DFT results

Cu$_{2}$PuO$_{10}$P$_{2}$ [C2/m, no. 12] by r2SCAN+U => magnitude of the Cu spin magnetic moment with spin-orbit coupling 0.74 Bohr magnetons, magnitude of the Pu spin magnetic moment with spin-orbit coupling 1.54 Bohr magnetons
CaCd2NpO6 [R3] by r2SCAN+U => magnitude of the Np spin magnetic moment with spin-orbit coupling 1.00 Bohr magnetons, total spin moment (SOC included) 0.95 μB per formula unit
VCs$_{2}$IBr$_{5}$ [I4mm, no. 107] by r2SCAN+U+rVV10 => magnitude of the V spin magnetic moment with spin-orbit coupling 1.12 Bohr magnetons, total spin moment (SOC included) 1.02 μB per formula unit
KNaGdTaO5 [P4/nmm] by r²SCAN => magnitude of the Gd spin magnetic moment with spin-orbit coupling 6.87 Bohr magnetons, total spin moment (SOC included) 6.97 μB per formula unit
Eu(OH)2I [P21/m] by r2SCAN+rVV10 => magnitude of the Eu spin magnetic moment with spin-orbit coupling 6.14 Bohr magnetons, total spin moment (SOC included) 6.23 μB per formula unit
Cs2PbPdCl6 [Fm-3m] by r2SCAN+rVV10 => magnitude of the Pd spin magnetic moment with spin-orbit coupling 1.07 Bohr magnetons
Sn$_{4}$Co$_{4}$La$_{3}$ [I$\bar{4}$3m, no. 217] by r²SCAN => magnitude of the Co spin magnetic moment with spin-orbit coupling 1.46 Bohr magnetons
PuPb$_{2}$Tl$_{3}$Te$_{6}$ [C2/m, no. 12] by r2SCAN+rVV10 => magnitude of the Pu spin magnetic moment with spin-orbit coupling 4.36 Bohr magnetons
Ga$_{2}$MnTeO$_{8}$ [Cmmm, no. 65] by r2SCAN+U => magnitude of the Mn spin magnetic moment with spin-orbit coupling 2.61 Bohr magnetons
Pu$_{2}$Te$_{4}$O$_{11}$Cl$_{2}$ [P$\bar{1}$, no. 2] by r²SCAN => magnitude of the Pu spin magnetic moment with spin-orbit coupling 3.33 Bohr magnetons, total spin moment (SOC included) 7.68 μB per formula unit
Cs3AmF8 [I4/mmm] by r²SCAN => magnitude of the Am spin magnetic moment with spin-orbit coupling 3.59 Bohr magnetons, total spin moment (SOC included) 3.83 μB per formula unit
SnTiMn$_{2}$ [Fm$\bar{3}$m, no. 225] by r²SCAN => magnitude of the Mn spin magnetic moment with spin-orbit coupling 3.47 Bohr magnetons, magnitude of the Ti spin magnetic moment with spin-orbit coupling 1.39 Bohr magnetons, total spin moment (SOC included) 5.14 μB per formula unit